Simulation summary

hydrogenated a-SiCN containing 39 atom % H (Si36N22C28H54 supercell), reaction Si-H + HF → Si-F + H2 of one molecule with one Si-H bond, at one 1.5 Å bond picked for a low product, with the attacked Si bonded to 1 H, 2 N and 1 C, and the leaving H to 1 Si
functional: r²SCAN+rVV10
remark: this method missed its lab check on reaction energies; the glass is a bond-switching model
reaction free energy (25 °C, 1 bar of each gas, by-product in the gas phase): -1.67 eV
reaction free energy (400 °C, 1 bar of each gas, by-product in the gas phase): -1.59 eV
reaction free energy (900 °C, 1 bar of each gas, by-product in the gas phase): -1.51 eV

organosilicate glass (SiCOH) with two methyl groups to three Si (modelled as Si27C18O45H54), reaction Si-CH3 + H2O → Si-OH + CH4 of one molecule with one Si-CH3 bond, at one 1.84 Å bond picked as typical, with the attacked Si bonded to 3 O and 1 C, and the leaving C to 3 H and 1 Si at angles of 109°, 110° and 113° to the bond
functional: r²SCAN+rVV10
remark: this method missed its lab check on reaction energies; the glass is a bond-switching model
reaction free energy (25 °C, 1 bar of each gas, by-product in the gas phase): -1.12 eV
reaction free energy (400 °C, 1 bar of each gas, by-product in the gas phase): -1.05 eV
reaction free energy (900 °C, 1 bar of each gas, by-product in the gas phase): -0.95 eV